{"compound": "HfNi2Si2", "space_group": "I4/mmm, no. 139", "system": "+1% strain applied along the [001] axis", "method": "PW91", "electronic density of states near the Fermi level (within about 0.2 eV) [states/eV per atom]": 0.542}
{"compound": "IrPdNi2Si4", "space_group": "Pm, no. 6", "system": "+1% (010) biaxial strain", "method": "SCAN", "electronic density of states near the Fermi level (within about 0.2 eV) [states/eV per atom]": 0.261}
{"compound": "Sn5C4Ge", "space_group": "R3m, no. 160", "method": "DFT (LDA)", "electronic density of states near the Fermi level (within about 0.2 eV) [states/eV per atom]": 0.140}
{"compound": "BaFe2P2", "space_group": "I4/mmm, no. 139", "system": "-3% (100) biaxial strain", "method": "DFT (PBEsol)", "electronic density of states near the Fermi level (within about 0.2 eV) [states/eV per atom]": 0.478, "E_strain [meV atom⁻¹]": 19.00, "average in-plane stress (tensile positive) [GPa]": -6.008}
{"compound": "W2Rh3Co3", "space_group": "Amm2, no. 38", "system": "+3% strain applied along the [001] axis", "method": "AM05", "electronic density of states near the Fermi level (within about 0.2 eV) [states/eV per atom]": 0.831, "spin polarisation of the electronic states near the Fermi level [%]": -0.47, "maximum atom-resolved spin moment [Bohr magnetons]": 0.281}
{"compound": "SrZrGa2Pb2", "space_group": "Amm2, no. 38", "method": "DFT (PBE)", "electronic density of states near the Fermi level (within about 0.2 eV) [states/eV per atom]": 0.526}
{"compound": "CrMoC2", "space_group": "P4/mmm", "method": "DFT (r2SCAN)", "electronic density of states near the Fermi level (within about 0.2 eV) [states/eV per atom]": 0.334, "average electron speed at the Fermi level [10⁵ m/s]": 4.949, "spin polarisation of the electronic states near the Fermi level [%]": -19.24, "G_Hill [GPa]": 179.0, "modulus of elasticity (Hill average) [GPa]": 447.4, "c11 [GPa]": 545.4}
{"compound": "ZrTiSi4", "space_group": "Amm2, no. 38", "system": "(001)-plane biaxial strain: +2.4%, cell clamped out of plane", "method": "DFT (r2SCAN)", "electronic density of states near the Fermi level (within about 0.2 eV) [states/eV per atom]": 0.232}
{"compound": "CuCdS2", "space_group": "P-4m2, no. 115", "method": "r2SCAN+D3(BJ)", "electronic density of states near the Fermi level (within about 0.2 eV) [states/eV per atom]": 0.800, "average electron speed at the Fermi level [10⁵ m/s]": 2.915}
{"compound": "AgInTe2", "space_group": "P4/mmm", "method": "DFT (r2SCAN)", "electronic density of states near the Fermi level (within about 0.2 eV) [states/eV per atom]": 0.437, "average electron speed at the Fermi level [10⁵ m/s]": 7.750, "G_Hill [GPa]": 24.37, "modulus of elasticity (Hill average) [GPa]": 63.89, "ΔE relative to I-42d [meV atom⁻¹]": 141.8, "Poisson's ratio (Voigt–Reuss–Hill average)": 0.311}
{"compound": "Mo2CoS4", "space_group": "C2/m, no. 12", "method": "DFT (LDA)", "electronic density of states near the Fermi level (within about 0.2 eV) [states/eV per atom]": 0.542}
{"compound": "D019 V3Sn", "method": "DFT (LDA)", "electronic density of states near the Fermi level (within about 0.2 eV) [states/eV per atom]": 1.411}
{"compound": "RuTiCN", "space_group": "P63mc", "system": "on the lattice of RuCrCN", "method": "DFT (r2SCAN)", "electronic density of states near the Fermi level (within about 0.2 eV) [states/eV per atom]": 0.350}
{"compound": "Pt3PdSi4", "space_group": "Pm", "system": "+1.2% shear strain between [001] and [100]", "method": "DFT (r2SCAN)", "electronic density of states near the Fermi level (within about 0.2 eV) [states/eV per atom]": 0.218}
{"compound": "PtPdAuCd", "space_group": "P2/m, no. 10", "system": "(001)-plane biaxial strain: +3%, cell clamped out of plane", "method": "DFT (PBEsol)", "electronic density of states near the Fermi level (within about 0.2 eV) [states/eV per atom]": 0.531, "average electron speed at the Fermi level [10⁵ m/s]": 5.540, "E_strain [meV atom⁻¹]": 32.59, "average in-plane stress (tensile positive) [GPa]": 9.992}
{"compound": "SnReSSe3", "space_group": "P3m1, no. 156", "system": "-3% (0001) biaxial strain", "method": "DFT (LDA)", "electronic density of states near the Fermi level (within about 0.2 eV) [states/eV per atom]": 0.666}
{"compound": "Nb3Co3Ge2Si", "space_group": "P-62m, no. 189", "system": "-1% (10-10) biaxial strain", "method": "DFT (LDA)", "electronic density of states near the Fermi level (within about 0.2 eV) [states/eV per atom]": 0.940, "maximum atom-resolved spin moment [Bohr magnetons]": 0.003}
{"compound": "TiVS4", "system": "two-dimensional crystal", "method": "DFT (LDA)", "electronic density of states near the Fermi level (within about 0.2 eV) [states/eV per atom]": 0.537}
{"compound": "Hf3TiN4", "space_group": "Pm-3m, no. 221", "system": "+1.5% (001) biaxial strain", "method": "SCAN", "electronic density of states near the Fermi level (within about 0.2 eV) [states/eV per atom]": 0.382}
{"compound": "HfN", "space_group": "P63/mmc, no. 194", "method": "DFT (PBEsol)", "electronic density of states near the Fermi level (within about 0.2 eV) [states/eV per atom]": 0.254}
{"compound": "Ba3Al2Si2", "space_group": "Immm, no. 71", "method": "MS2", "electronic density of states near the Fermi level (within about 0.2 eV) [states/eV per atom]": 0.427}
{"compound": "Pt2AuAg", "space_group": "P2/m, no. 10", "method": "DFT (PBE)", "electronic density of states near the Fermi level (within about 0.2 eV) [states/eV per atom]": 0.521}
{"compound": "Ag2AuSn", "space_group": "Fm-3m, no. 225", "method": "AM05", "electronic density of states near the Fermi level (within about 0.2 eV) [states/eV per atom]": 0.273, "average electron speed at the Fermi level [10⁵ m/s]": 11.18}
{"compound": "V6GeSi", "space_group": "Pm-3", "system": "-1.2% uniaxial strain along [001]", "method": "DFT (PBE)", "electronic density of states near the Fermi level (within about 0.2 eV) [states/eV per atom]": 1.413, "E_strain [meV atom⁻¹]": 0.898, "uniaxial tensile stress (negative in compression) [GPa]": -2.347}